Relaxed structures from a DFT study of interstitial Si at the threading edge (a-type) dislocation in SiC (P63mc)

They can include metastable forms and reference structures, such as a clean host or a free molecule. Learned potentials proposed many of the starting structures, and made any amorphous part.

The defect in the perfect supercell (C240Si241, charge +2), relaxed in r2SCAN:
481
Lattice="15.3883 -15.992 0 15.3883 15.992 0 0 0 10.0766" pbc="T T T"
Si 15.412 -15.957 0.003
Si 13.851 -13.313 0
Si 16.935 -13.313 0.001
Si 12.31 -10.654 0
Si 15.388 -10.656 0
Si 18.467 -10.657 0
Si 7.696 -7.995 0
Si 10.772 -7.993 0
Si 13.849 -7.993 0
Si 16.925 -7.995 0
Si 20 -7.997 0
Si 24.578 -5.355 0.023
Si 6.161 -5.332 0
Si 9.235 -5.331 0
Si 12.311 -5.331 0
Si 15.386 -5.331 0
Si 18.46 -5.332 0
Si 21.532 -5.335 0
Si 4.633 -2.665 0.001
Si 7.7 -2.666 0
Si 10.773 -2.667 0
Si 13.848 -2.667 0
Si 16.92 -2.667 0
Si 19.988 -2.665 0.001
Si 23.04 -2.662 0.003
Si 3.091 0.007 0.001
Si 6.161 0 0
Si 9.235 -0.003 0
Si 12.31 -0.004 0
Si 15.386 -0.003 0
Si 18.46 0 0
Si 21.53 0.007 0.001
Si 24.597 0.036 0.003
Si 27.699 0.05 0.023
Si 4.62 2.668 0
Si 7.694 2.66 0
Si 10.771 2.658 0
Si 13.85 2.658 0
Si 16.927 2.66 0
Si 20.001 2.668 0
Si 23.074 2.679 0.001
Si 26.159 2.679 0
Si 6.153 5.329 0
Si 9.227 5.316 0.001
Si 12.311 5.314 0.002
Si 15.394 5.316 0.001
Si 18.468 5.329 0
Si 21.542 5.335 0
Si 24.621 5.336 0
Si 7.684 7.989 0
Si 10.754 7.957 0.003
Si 13.867 7.958 0.003
Si 16.937 7.989 0
Si 20.009 7.995 0
Si 15.431 10.637 0.023
Si 18.478 10.657 0
Si 16.97 13.33 0.003
Si 26.004 -2.575 0.125
Si 12.311 10.482 0.124
Si 14.006 13.417 0.125
C 13.852 -13.323 1.887
C 16.931 -13.322 1.888
C 12.31 -10.659 1.888
C 15.389 -10.659 1.888
C 18.467 -10.659 1.888
C 7.694 -7.995 1.888
C 10.772 -7.995 1.888
C 13.849 -7.995 1.888
C 16.927 -7.995 1.888
C 20.004 -7.996 1.888
C 6.157 -5.33 1.888
C 9.234 -5.331 1.888
C 12.311 -5.331 1.888
C 15.387 -5.331 1.888
C 18.464 -5.331 1.888
C 21.54 -5.33 1.887
C 24.617 -5.333 1.893
C 4.622 -2.665 1.888
C 7.697 -2.666 1.888
C 10.772 -2.666 1.888
C 13.848 -2.666 1.888
C 16.924 -2.666 1.888
C 19.999 -2.665 1.888
C 23.073 -2.663 1.888
C 26.144 -2.656 1.936
C 0.007 0.008 1.888
C 3.082 0.002 1.889
C 6.158 0 1.888
C 9.234 -0.002 1.888
C 12.31 -0.002 1.888
C 15.387 -0.002 1.888
C 18.463 0 1.888
C 21.539 0.002 1.889
C 24.614 0.008 1.888
C 27.699 0.006 1.893
C 4.618 2.666 1.888
C 7.694 2.663 1.888
C 10.772 2.662 1.888
C 13.849 2.662 1.889
C 16.927 2.663 1.888
C 20.003 2.666 1.888
C 23.078 2.67 1.888
C 26.158 2.669 1.887
C 6.155 5.329 1.888
C 9.232 5.325 1.888
C 12.311 5.325 1.889
C 15.39 5.325 1.888
C 18.466 5.329 1.888
C 21.542 5.333 1.888
C 24.62 5.333 1.888
C 7.693 7.993 1.887
C 10.769 7.986 1.888
C 13.852 7.986 1.888
C 16.928 7.993 1.887
C 20.005 7.996 1.888
C 12.311 10.643 1.936
C 15.393 10.659 1.894
C 18.47 10.662 1.887
C 13.866 13.337 1.937
C 16.937 13.329 1.888
Si 15.396 -14.199 2.522
Si 13.851 -11.539 2.52
Si 16.929 -11.543 2.52
Si 9.234 -8.88 2.52
Si 12.31 -8.879 2.52
Si 15.387 -8.88 2.519
Si 18.463 -8.883 2.52
Si 21.537 -8.89 2.52
Si 7.698 -6.219 2.52
Si 10.773 -6.218 2.52
Si 13.848 -6.218 2.52
Si 16.923 -6.219 2.52
Si 19.995 -6.221 2.52
Si 23.062 -6.231 2.522
Si 6.164 -3.555 2.52
Si 9.236 -3.555 2.52
Si 12.31 -3.555 2.52
Si 15.385 -3.555 2.52
Si 18.457 -3.555 2.52
Si 21.526 -3.555 2.522
Si 24.583 -3.563 2.538
Si 1.552 -0.881 2.523
Si 4.625 -0.887 2.521
Si 7.698 -0.89 2.52
Si 10.773 -0.891 2.52
Si 13.848 -0.891 2.52
Si 16.923 -0.89 2.52
Si 19.997 -0.887 2.521
Si 23.07 -0.881 2.523
Si 26.149 -0.85 2.538
Si 29.249 -0.85 2.538
Si 3.083 1.782 2.521
Si 6.157 1.775 2.52
Si 9.233 1.772 2.52
Si 12.31 1.771 2.52
Si 15.388 1.772 2.52
Si 18.464 1.776 2.52
Si 21.538 1.782 2.521
Si 24.614 1.793 2.522
Si 27.699 1.801 2.522
Si 4.616 4.442 2.52
Si 7.691 4.436 2.52
Si 10.77 4.433 2.521
Si 13.851 4.433 2.521
Si 16.93 4.436 2.52
Si 20.005 4.442 2.52
Si 23.08 4.449 2.52
Si 26.159 4.453 2.52
Si 9.224 7.093 2.522
Si 12.311 7.092 2.523
Si 15.398 7.093 2.522
Si 18.473 7.102 2.52
Si 21.546 7.109 2.52
Si 10.745 9.744 2.538
Si 13.877 9.744 2.538
Si 16.948 9.761 2.522
Si 20.014 9.771 2.52
Si 12.311 12.438 2.533
Si 15.427 12.429 2.538
Si 18.484 12.437 2.522
C 15.391 -14.208 4.414
C 13.85 -11.545 4.413
C 16.928 -11.546 4.414
C 9.233 -8.883 4.414
C 12.31 -8.883 4.414
C 15.388 -8.883 4.413
C 18.465 -8.883 4.414
C 21.541 -8.887 4.414
C 7.696 -6.219 4.414
C 10.772 -6.219 4.414
C 13.849 -6.219 4.414
C 16.925 -6.219 4.414
C 20.001 -6.22 4.413
C 23.072 -6.225 4.411
C 6.159 -3.554 4.414
C 9.235 -3.555 4.414
C 12.31 -3.555 4.414
C 15.386 -3.555 4.414
C 18.462 -3.554 4.414
C 21.537 -3.555 4.414
C 24.605 -3.561 4.412
C 1.541 -0.887 4.416
C 4.619 -0.888 4.414
C 7.695 -0.889 4.414
C 10.772 -0.89 4.414
C 13.849 -0.89 4.414
C 16.926 -0.89 4.414
C 20.003 -0.889 4.414
C 23.08 -0.887 4.416
C 26.158 -0.87 4.412
C 29.24 -0.87 4.412
C 3.079 1.778 4.414
C 6.155 1.776 4.414
C 9.233 1.775 4.414
C 12.311 1.775 4.414
C 15.388 1.775 4.414
C 18.466 1.776 4.414
C 21.542 1.778 4.414
C 24.619 1.784 4.414
C 27.699 1.79 4.411
C 4.616 4.442 4.414
C 7.692 4.439 4.414
C 10.771 4.439 4.414
C 13.85 4.439 4.415
C 16.929 4.439 4.414
C 20.005 4.442 4.414
C 23.081 4.446 4.414
C 26.159 4.447 4.413
C 9.229 7.102 4.414
C 12.311 7.104 4.416
C 15.392 7.102 4.414
C 18.468 7.105 4.414
C 21.544 7.109 4.414
C 10.757 9.762 4.412
C 13.864 9.762 4.412
C 16.938 9.767 4.411
C 20.009 9.772 4.414
C 12.311 12.438 4.41
C 15.405 12.431 4.412
C 18.473 12.438 4.414
Si 13.854 -13.314 5.038
Si 16.934 -13.318 5.038
Si 12.31 -10.655 5.038
Si 15.39 -10.655 5.038
Si 18.467 -10.658 5.038
Si 7.695 -7.994 5.038
Si 10.772 -7.993 5.038
Si 13.849 -7.993 5.038
Si 16.925 -7.994 5.038
Si 20.001 -7.997 5.038
Si 6.162 -5.331 5.038
Si 9.236 -5.33 5.038
Si 12.31 -5.33 5.038
Si 15.386 -5.33 5.038
Si 18.459 -5.331 5.038
Si 21.531 -5.332 5.038
Si 24.601 -5.343 5.024
Si 4.628 -2.664 5.038
Si 7.7 -2.666 5.038
Si 10.773 -2.667 5.038
Si 13.848 -2.667 5.038
Si 16.921 -2.666 5.038
Si 19.993 -2.664 5.038
Si 23.064 -2.662 5.039
Si 26.137 -2.651 4.999
Si 0.012 0.014 5.039
Si 3.087 0.005 5.038
Si 6.161 0 5.038
Si 9.235 -0.003 5.038
Si 12.31 -0.004 5.038
Si 15.386 -0.003 5.038
Si 18.46 0 5.038
Si 21.534 0.005 5.038
Si 24.609 0.014 5.039
Si 27.699 0.025 5.024
Si 4.62 2.666 5.038
Si 7.695 2.661 5.038
Si 10.772 2.659 5.038
Si 13.849 2.659 5.038
Si 16.926 2.661 5.038
Si 20.001 2.666 5.038
Si 23.075 2.674 5.038
Si 26.156 2.678 5.038
Si 6.154 5.327 5.038
Si 9.23 5.32 5.038
Si 12.311 5.319 5.039
Si 15.391 5.32 5.038
Si 18.467 5.327 5.038
Si 21.542 5.333 5.038
Si 24.619 5.337 5.038
Si 7.687 7.987 5.038
Si 10.766 7.978 5.039
Si 13.855 7.978 5.039
Si 16.934 7.987 5.038
Si 20.009 7.995 5.038
Si 12.311 10.634 4.998
Si 15.409 10.65 5.024
Si 18.478 10.66 5.038
Si 13.873 13.341 4.998
Si 16.945 13.33 5.039
C 15.398 -15.977 6.928
C 13.851 -13.321 6.927
C 16.931 -13.32 6.926
C 12.31 -10.659 6.926
C 15.389 -10.658 6.926
C 18.467 -10.658 6.926
C 7.694 -7.995 6.926
C 10.772 -7.995 6.926
C 13.849 -7.995 6.926
C 16.927 -7.995 6.926
C 20.004 -7.996 6.926
C 6.158 -5.331 6.926
C 9.234 -5.331 6.926
C 12.31 -5.331 6.926
C 15.387 -5.331 6.926
C 18.463 -5.331 6.926
C 21.538 -5.331 6.927
C 24.601 -5.342 6.913
C 4.624 -2.665 6.926
C 7.698 -2.666 6.926
C 10.773 -2.667 6.926
C 13.848 -2.667 6.926
C 16.924 -2.666 6.926
C 19.997 -2.665 6.926
C 23.066 -2.664 6.928
C 26.107 -2.634 6.871
C 3.083 0.003 6.927
C 6.158 -0.001 6.926
C 9.234 -0.002 6.927
C 12.31 -0.002 6.927
C 15.387 -0.002 6.927
C 18.463 -0.001 6.927
C 21.539 0.003 6.927
C 24.612 0.015 6.928
C 27.699 0.025 6.913
C 4.618 2.667 6.927
C 7.694 2.662 6.926
C 10.772 2.662 6.927
C 13.85 2.661 6.927
C 16.927 2.662 6.926
C 20.003 2.666 6.927
C 23.078 2.672 6.926
C 26.158 2.671 6.927
C 6.155 5.329 6.926
C 9.23 5.323 6.926
C 12.31 5.324 6.927
C 15.391 5.323 6.926
C 18.466 5.329 6.927
C 21.542 5.333 6.926
C 24.62 5.334 6.926
C 7.691 7.992 6.927
C 10.764 7.98 6.929
C 13.857 7.981 6.929
C 16.93 7.992 6.927
C 20.006 7.996 6.926
C 12.31 10.599 6.87
C 15.408 10.65 6.913
C 18.471 10.661 6.927
C 16.944 13.328 6.928
C 13.903 13.359 6.87
Si 26.146 -4.45 7.429
Si 27.699 -1.759 7.429
Si 13.862 11.542 7.429
Si 24.589 -1.758 7.531
Si 12.311 8.846 7.531
Si 15.421 14.235 7.531
Si 12.31 -12.43 7.556
Si 15.393 -12.43 7.556
Si 18.472 -12.432 7.557
Si 10.771 -9.768 7.557
Si 13.85 -9.768 7.557
Si 16.928 -9.769 7.557
Si 20.005 -9.773 7.557
Si 9.234 -7.106 7.558
Si 12.31 -7.106 7.558
Si 15.387 -7.106 7.558
Si 18.462 -7.107 7.557
Si 21.538 -7.111 7.556
Si 4.626 -4.442 7.556
Si 7.699 -4.442 7.558
Si 10.773 -4.442 7.558
Si 13.848 -4.443 7.558
Si 16.922 -4.442 7.558
Si 19.995 -4.442 7.556
Si 23.067 -4.441 7.55
Si 3.098 -1.772 7.556
Si 6.165 -1.776 7.557
Si 9.237 -1.779 7.558
Si 12.31 -1.779 7.558
Si 15.384 -1.779 7.558
Si 18.456 -1.777 7.558
Si 21.523 -1.772 7.556
Si 1.554 0.903 7.556
Si 4.625 0.892 7.558
Si 7.698 0.886 7.558
Si 10.773 0.883 7.558
Si 13.848 0.883 7.558
Si 16.923 0.886 7.558
Si 19.996 0.892 7.558
Si 23.068 0.903 7.556
Si 26.151 0.902 7.551
Si 29.246 0.902 7.55
Si 9.232 3.544 7.558
Si 12.311 3.543 7.558
Si 15.389 3.544 7.558
Si 6.158 3.552 7.558
Si 18.463 3.552 7.558
Si 21.537 3.56 7.558
Si 24.616 3.562 7.556
Si 7.692 6.211 7.556
Si 10.767 6.199 7.556
Si 13.854 6.199 7.556
Si 16.93 6.211 7.556
Si 20.005 6.219 7.557
Si 23.081 6.223 7.558
Si 9.226 8.871 7.551
Si 15.395 8.871 7.55
Si 18.472 8.882 7.556
Si 21.547 8.885 7.557
Si 16.942 11.551 7.55
Si 12.311 12.439 8.883
C 23.09 -4.437 9.45
C 24.576 -1.75 9.443
C 26.159 0.88 9.45
C 29.239 0.88 9.45
C 12.311 8.832 9.443
C 9.241 8.888 9.45
C 15.38 8.888 9.45
C 16.92 11.555 9.45
C 15.434 14.242 9.443
C 12.31 -12.438 9.451
C 15.39 -12.439 9.451
C 18.471 -12.434 9.452
C 10.771 -9.773 9.452
C 13.849 -9.773 9.452
C 16.928 -9.773 9.452
C 20.007 -9.771 9.452
C 9.233 -7.108 9.452
C 12.31 -7.108 9.452
C 15.388 -7.108 9.452
C 18.466 -7.107 9.452
C 21.545 -7.107 9.451
C 4.616 -4.441 9.451
C 7.694 -4.442 9.452
C 10.772 -4.443 9.452
C 13.849 -4.443 9.452
C 16.927 -4.443 9.452
C 20.005 -4.441 9.451
C 26.175 -4.433 9.475
C 3.094 -1.772 9.451
C 6.161 -1.777 9.452
C 9.235 -1.778 9.452
C 12.31 -1.779 9.452
C 15.386 -1.778 9.452
C 18.46 -1.777 9.452
C 21.528 -1.772 9.451
C 27.699 -1.792 9.475
C 1.551 0.9 9.451
C 4.622 0.891 9.452
C 7.696 0.887 9.452
C 10.772 0.885 9.452
C 13.849 0.885 9.452
C 16.925 0.887 9.452
C 19.999 0.891 9.452
C 23.07 0.9 9.451
C 9.232 3.548 9.452
C 12.311 3.547 9.452
C 15.389 3.548 9.452
C 6.158 3.555 9.452
C 18.463 3.555 9.452
C 21.539 3.559 9.452
C 24.62 3.553 9.451
C 7.697 6.219 9.451
C 10.768 6.203 9.451
C 13.853 6.203 9.451
C 16.924 6.219 9.451
C 20.003 6.221 9.452
C 23.082 6.219 9.452
C 18.465 8.885 9.451
C 21.543 8.885 9.452
C 13.836 11.559 9.476

The defect in the perfect supercell (C240Si241, charge +2), relaxed in r2SCAN:
481
Lattice="15.3883 -15.992 0 15.3883 15.992 0 0 0 10.0766" pbc="T T T"
Si 13.848 -13.269 0.012
Si 16.953 -13.254 0.013
Si 12.308 -10.635 0.005
Si 15.394 -10.626 0.007
Si 18.481 -10.626 0.004
Si 7.692 -7.992 0
Si 10.769 -7.983 0.002
Si 13.849 -7.977 0.003
Si 16.932 -7.976 0.003
Si 20.012 -7.98 0
Si 9.228 -5.327 0.001
Si 12.308 -5.323 0.001
Si 15.389 -5.321 0.001
Si 18.469 -5.322 -0.001
Si 4.614 -2.667 0
Si 7.688 -2.666 0.001
Si 10.768 -2.666 0
Si 13.848 -2.665 0
Si 16.929 -2.665 -0.001
Si 3.098 0.028 0.004
Si 6.162 0.005 0.003
Si 9.234 -0.004 0
Si 21.55 -0.003 -0.001
Si 24.626 0 0.003
Si 27.706 0.003 0.008
Si 4.63 2.688 0.004
Si 7.699 2.664 0
Si 23.086 2.667 0.001
Si 26.16 2.682 0.004
Si 6.163 5.34 -0.001
Si 21.546 5.328 0
Si 24.62 5.341 0.002
Si 15.01 14.194 1.473
C 13.873 12.823 1.702
C 15.536 -15.772 1.886
C 13.859 -13.273 1.899
C 16.975 -13.224 1.898
C 12.308 -10.634 1.894
C 15.396 -10.623 1.896
C 18.49 -10.614 1.891
C 7.687 -7.987 1.889
C 10.766 -7.981 1.891
C 13.848 -7.976 1.892
C 16.933 -7.974 1.891
C 20.016 -7.976 1.887
C 6.14 -5.324 1.888
C 9.222 -5.324 1.889
C 12.305 -5.322 1.89
C 15.388 -5.32 1.889
C 18.471 -5.32 1.888
C 21.55 -5.324 1.884
C 24.622 -5.341 1.879
C 4.566 -2.653 1.893
C 7.671 -2.662 1.89
C 10.761 -2.664 1.889
C 13.846 -2.664 1.888
C 16.93 -2.663 1.887
C 20.013 -2.663 1.886
C 23.096 -2.665 1.884
C 26.181 -2.671 1.881
C 3.117 0.045 1.893
C 6.159 0.005 1.891
C 9.23 -0.004 1.889
C 12.309 -0.007 1.887
C 15.391 -0.007 1.886
C 18.474 -0.005 1.886
C 21.557 -0.003 1.887
C 24.64 0.002 1.892
C 27.672 0.083 1.888
C 13.851 2.648 1.883
C 16.933 2.65 1.884
C 4.634 2.69 1.891
C 7.696 2.662 1.888
C 10.771 2.651 1.885
C 20.015 2.654 1.887
C 23.089 2.668 1.889
C 26.151 2.707 1.891
C 6.164 5.341 1.887
C 9.23 5.313 1.883
C 12.307 5.3 1.879
C 15.392 5.3 1.88
C 18.478 5.303 1.884
C 21.545 5.332 1.888
C 24.616 5.349 1.89
C 13.843 7.935 1.871
C 16.949 7.93 1.878
C 7.697 7.994 1.883
C 10.759 7.953 1.876
C 19.998 7.997 1.887
C 15.426 10.482 1.862
C 12.278 10.577 1.872
C 18.437 10.671 1.887
C 16.761 13.398 1.883
Si 15.443 -14.055 2.546
Si 13.852 -11.494 2.528
Si 16.955 -11.47 2.528
Si 9.229 -8.869 2.522
Si 12.308 -8.858 2.524
Si 21.546 -8.875 2.518
Si 15.391 -8.849 2.525
Si 18.478 -8.847 2.522
Si 7.689 -6.214 2.521
Si 10.767 -6.207 2.522
Si 13.848 -6.201 2.522
Si 16.93 -6.2 2.521
Si 20.01 -6.204 2.518
Si 23.079 -6.222 2.514
Si 6.14 -3.555 2.525
Si 9.224 -3.551 2.522
Si 21.549 -3.551 2.517
Si 24.624 -3.565 2.514
Si 12.306 -3.548 2.521
Si 15.389 -3.546 2.52
Si 18.47 -3.547 2.519
Si 4.638 -0.871 2.531
Si 7.698 -0.886 2.523
Si 10.772 -0.89 2.52
Si 13.851 -0.891 2.519
Si 16.932 -0.89 2.518
Si 20.013 -0.89 2.518
Si 23.093 -0.889 2.519
Si 26.174 -0.888 2.527
Si 3.101 1.842 2.531
Si 6.164 1.787 2.523
Si 9.234 1.771 2.519
Si 12.311 1.766 2.517
Si 15.392 1.765 2.517
Si 18.474 1.767 2.518
Si 21.552 1.772 2.519
Si 24.626 1.787 2.522
Si 27.682 1.854 2.529
Si 7.694 4.439 2.518
Si 10.768 4.423 2.515
Si 13.85 4.418 2.513
Si 16.935 4.419 2.515
Si 20.015 4.426 2.518
Si 23.085 4.448 2.521
Si 4.628 4.472 2.523
Si 26.153 4.477 2.524
Si 9.222 7.084 2.513
Si 12.297 7.065 2.508
Si 15.392 7.063 2.51
Si 18.482 7.066 2.516
Si 21.545 7.108 2.52
Si 10.744 9.718 2.504
Si 13.823 9.685 2.5
Si 16.957 9.674 2.515
Si 20.004 9.771 2.522
Si 12.288 12.354 2.493
Si 18.449 12.429 2.546
Si 1.628 -0.751 2.596
Si 15.352 12.142 2.57
Si 29.258 -0.408 2.673
C 15.407 -14.174 4.435
C 13.854 -11.522 4.422
C 16.936 -11.514 4.422
C 9.23 -8.874 4.416
C 12.309 -8.867 4.418
C 15.39 -8.862 4.419
C 18.471 -8.863 4.416
C 21.544 -8.879 4.412
C 7.685 -6.213 4.415
C 10.765 -6.209 4.416
C 13.847 -6.205 4.416
C 16.929 -6.205 4.415
C 20.009 -6.209 4.412
C 23.083 -6.221 4.408
C 21.551 -3.551 4.411
C 24.628 -3.559 4.407
C 6.138 -3.549 4.417
C 9.222 -3.549 4.415
C 12.306 -3.548 4.415
C 15.389 -3.547 4.414
C 18.471 -3.547 4.413
C 1.539 -0.867 4.447
C 4.612 -0.88 4.421
C 7.689 -0.887 4.416
C 10.768 -0.889 4.414
C 13.85 -0.889 4.413
C 16.932 -0.888 4.412
C 20.014 -0.888 4.412
C 23.095 -0.888 4.413
C 26.179 -0.885 4.419
C 3.082 1.797 4.424
C 6.154 1.781 4.417
C 9.23 1.773 4.413
C 12.31 1.77 4.411
C 15.392 1.77 4.411
C 18.474 1.771 4.412
C 21.553 1.774 4.413
C 24.631 1.782 4.417
C 27.705 1.8 4.424
C 7.692 4.439 4.412
C 10.768 4.431 4.409
C 13.85 4.428 4.407
C 16.933 4.429 4.409
C 20.013 4.434 4.412
C 23.087 4.445 4.415
C 4.619 4.456 4.417
C 26.162 4.459 4.419
C 9.227 7.096 4.407
C 12.306 7.087 4.402
C 15.39 7.086 4.404
C 18.473 7.09 4.41
C 21.543 7.108 4.414
C 13.845 9.743 4.395
C 16.932 9.743 4.404
C 10.762 9.752 4.394
C 19.996 9.773 4.414
C 12.316 12.425 4.389
C 15.377 12.401 4.412
C 18.437 12.445 4.422
C 29.255 -0.841 4.471
Si 13.85 -13.289 5.05
Si 12.308 -10.637 5.044
Si 15.393 -10.63 5.046
Si 18.477 -10.632 5.044
Si 7.691 -7.991 5.04
Si 10.768 -7.983 5.041
Si 13.848 -7.977 5.042
Si 16.931 -7.975 5.041
Si 20.011 -7.981 5.039
Si 6.15 -5.331 5.04
Si 9.227 -5.325 5.04
Si 12.307 -5.321 5.04
Si 15.389 -5.319 5.04
Si 18.469 -5.32 5.038
Si 21.547 -5.327 5.035
Si 24.619 -5.341 5.028
Si 4.613 -2.657 5.043
Si 7.689 -2.662 5.04
Si 10.768 -2.663 5.039
Si 13.849 -2.662 5.038
Si 16.93 -2.662 5.037
Si 20.01 -2.663 5.036
Si 23.086 -2.666 5.034
Si 26.16 -2.672 5.024
Si 6.163 0.009 5.043
Si 9.235 -0.001 5.039
Si 12.312 -0.004 5.037
Si 15.392 -0.005 5.036
Si 18.472 -0.004 5.036
Si 21.55 -0.001 5.037
Si 24.624 0.005 5.038
Si 4.63 2.685 5.044
Si 7.699 2.667 5.039
Si 10.773 2.656 5.035
Si 13.852 2.652 5.034
Si 16.932 2.653 5.035
Si 20.011 2.657 5.037
Si 23.085 2.669 5.039
Si 26.155 2.687 5.046
Si 6.161 5.339 5.038
Si 9.232 5.321 5.034
Si 12.309 5.31 5.031
Si 15.391 5.307 5.031
Si 18.472 5.311 5.035
Si 21.545 5.328 5.038
Si 24.618 5.343 5.041
Si 7.695 7.994 5.033
Si 10.766 7.975 5.026
Si 13.845 7.96 5.024
Si 16.932 7.96 5.033
Si 20.004 7.986 5.036
Si 12.298 10.63 5.006
Si 15.387 10.601 5.034
Si 18.457 10.642 5.038
Si 13.837 13.323 5.006
Si 16.905 13.327 5.044
Si 15.402 -15.941 5.083
Si 16.947 -13.28 5.053
Si 3.1 0.029 5.059
Si 27.682 0.034 5.072
C 13.853 -13.306 6.937
C 16.936 -13.3 6.936
C 12.311 -10.646 6.932
C 15.392 -10.642 6.934
C 18.473 -10.643 6.931
C 7.689 -7.991 6.928
C 10.768 -7.986 6.929
C 13.849 -7.983 6.93
C 16.93 -7.982 6.929
C 20.01 -7.986 6.926
C 6.145 -5.328 6.928
C 9.225 -5.326 6.928
C 12.306 -5.324 6.928
C 15.388 -5.323 6.928
C 18.47 -5.324 6.926
C 21.548 -5.328 6.923
C 24.622 -5.339 6.917
C 4.599 -2.662 6.93
C 7.682 -2.664 6.928
C 10.765 -2.665 6.927
C 13.848 -2.665 6.926
C 16.93 -2.664 6.926
C 20.011 -2.664 6.924
C 23.089 -2.667 6.922
C 26.162 -2.673 6.915
C 3.081 0.013 6.94
C 6.153 0.003 6.931
C 9.229 -0.003 6.927
C 12.309 -0.005 6.925
C 15.391 -0.005 6.924
C 18.473 -0.004 6.925
C 21.552 -0.002 6.926
C 24.63 0.002 6.928
C 4.621 2.676 6.931
C 7.694 2.663 6.926
C 10.771 2.656 6.923
C 13.851 2.653 6.922
C 16.933 2.655 6.923
C 20.012 2.659 6.925
C 23.088 2.667 6.927
C 26.163 2.675 6.934
C 6.159 5.336 6.926
C 9.231 5.321 6.921
C 12.31 5.313 6.918
C 15.391 5.313 6.919
C 18.472 5.317 6.923
C 21.546 5.33 6.926
C 24.621 5.339 6.93
C 7.696 7.994 6.921
C 10.767 7.977 6.913
C 13.848 7.971 6.912
C 16.932 7.973 6.919
C 20.002 7.993 6.925
C 12.295 10.632 6.885
C 15.396 10.626 6.904
C 18.456 10.659 6.925
C 13.844 13.315 6.926
C 15.395 -15.973 6.978
C 27.7 0.01 6.951
C 16.897 13.335 6.957
Si 26.156 -4.458 7.54
Si 27.677 -1.779 7.543
Si 10.771 6.199 7.549
Si 13.85 6.19 7.547
Si 15.389 8.839 7.542
Si 9.233 8.874 7.549
Si 12.303 8.85 7.535
Si 13.838 11.482 7.482
Si 16.916 11.529 7.546
Si 15.354 14.227 7.55
Si 12.306 -12.415 7.564
Si 15.394 -12.408 7.566
Si 18.482 -12.41 7.563
Si 10.768 -9.759 7.561
Si 13.849 -9.753 7.563
Si 16.934 -9.752 7.563
Si 20.015 -9.757 7.559
Si 9.229 -7.102 7.56
Si 12.308 -7.097 7.561
Si 15.389 -7.095 7.561
Si 18.471 -7.096 7.559
Si 21.549 -7.103 7.555
Si 4.611 -4.445 7.556
Si 7.689 -4.441 7.559
Si 10.768 -4.439 7.559
Si 13.848 -4.438 7.559
Si 16.929 -4.437 7.558
Si 20.008 -4.439 7.556
Si 23.084 -4.444 7.552
Si 3.076 -1.764 7.556
Si 6.152 -1.773 7.56
Si 9.229 -1.778 7.559
Si 12.309 -1.78 7.558
Si 15.389 -1.78 7.557
Si 18.47 -1.779 7.556
Si 21.547 -1.778 7.555
Si 24.618 -1.778 7.552
Si 1.564 0.929 7.56
Si 4.632 0.906 7.564
Si 7.699 0.89 7.559
Si 10.773 0.881 7.557
Si 13.851 0.878 7.555
Si 16.931 0.879 7.556
Si 20.01 0.883 7.556
Si 23.084 0.89 7.558
Si 26.151 0.902 7.569
Si 29.226 0.923 7.567
Si 9.236 3.546 7.555
Si 12.312 3.537 7.553
Si 15.392 3.534 7.553
Si 18.471 3.539 7.555
Si 6.166 3.563 7.559
Si 21.545 3.552 7.558
Si 24.618 3.564 7.561
Si 7.699 6.218 7.554
Si 16.931 6.191 7.551
Si 20.005 6.21 7.556
Si 23.08 6.223 7.559
Si 18.463 8.869 7.553
Si 21.54 8.883 7.558
C 13.837 11.406 9.342
C 21.552 -7.102 9.449
C 26.164 -4.46 9.44
C 20.011 -4.44 9.45
C 23.089 -4.443 9.446
C 21.55 -1.778 9.45
C 24.623 -1.778 9.447
C 27.686 -1.796 9.45
C 1.581 0.943 9.449
C 13.85 0.876 9.449
C 16.932 0.877 9.45
C 9.234 3.542 9.449
C 12.311 3.534 9.446
C 15.392 3.533 9.446
C 18.473 3.538 9.449
C 7.7 6.217 9.448
C 10.77 6.192 9.442
C 13.851 6.185 9.44
C 16.933 6.19 9.444
C 12.301 8.831 9.43
C 15.395 8.831 9.432
C 9.236 8.873 9.444
C 12.309 -12.417 9.458
C 15.397 -12.412 9.461
C 18.487 -12.407 9.455
C 10.768 -9.761 9.455
C 13.85 -9.757 9.457
C 16.935 -9.755 9.457
C 20.017 -9.757 9.452
C 9.226 -7.101 9.454
C 12.307 -7.099 9.455
C 15.389 -7.098 9.455
C 18.472 -7.098 9.453
C 4.601 -4.439 9.453
C 7.683 -4.44 9.454
C 10.764 -4.44 9.453
C 13.847 -4.44 9.453
C 16.929 -4.439 9.452
C 3.064 -1.76 9.459
C 6.14 -1.774 9.457
C 9.223 -1.78 9.454
C 12.306 -1.782 9.452
C 15.389 -1.782 9.451
C 18.471 -1.78 9.45
C 4.624 0.901 9.458
C 7.693 0.886 9.453
C 10.77 0.878 9.45
C 20.014 0.882 9.451
C 23.093 0.889 9.454
C 26.173 0.891 9.461
C 29.234 0.927 9.464
C 6.164 3.56 9.453
C 21.548 3.552 9.452
C 24.623 3.56 9.454
C 20.004 6.215 9.451
C 23.08 6.224 9.453
C 18.459 8.877 9.45
C 21.536 8.887 9.452
C 16.906 11.536 9.451
C 15.33 14.226 9.605
Si 13.698 13.101 9.94
Si 15.42 -15.816 10.039
Si 15.384 10.582 10.049
Si 16.962 13.299 10.033
Si 6.152 -5.332 10.075
Si 21.546 -5.328 10.073
Si 24.615 -5.345 10.068
Si 20.008 -2.665 10.075
Si 23.081 -2.669 10.072
Si 26.133 -2.684 10.073
Si 12.311 -0.008 10.075
Si 15.391 -0.008 10.074
Si 18.472 -0.006 10.075
Si 13.852 2.648 10.072
Si 16.933 2.649 10.073
Si 10.772 2.652 10.073
Si 20.012 2.655 10.075
Si 9.231 5.315 10.072
Si 12.308 5.303 10.068
Si 15.392 5.301 10.069
Si 18.474 5.308 10.073
Si 13.844 7.948 10.06
Si 7.694 7.993 10.072
Si 10.759 7.958 10.066
Si 16.936 7.952 10.068
Si 20.006 7.988 10.074
Si 12.279 10.581 10.057
Si 18.465 10.645 10.071
